Task: estimate the r²SCAN+rVV10 result for the reaction SiH3* → SiH2* + H* (decomposition of an adsorbed fragment; the group's H moves to a surface Si atom that is three or more bonds from its site) at the two atoms of one dimer (Si-SiH3 and Si-H) on otherwise clean Si(001)-2×1, with one C atom in the nearest like top site that isn't bonded to the site (2.36 nm² cell) (remark: not checked against measurements; a bare dimer is flat rather than buckled in some state).
Answer: energy change of the reaction 0.50 eV and reaction energy for forming the product at the most favorable site found -0.84 eV